Calculated properties

LAK gives rhombohedral intermetallic Y2Ru3Ni in R-3m a theoretical bandgap of 0.00 eV.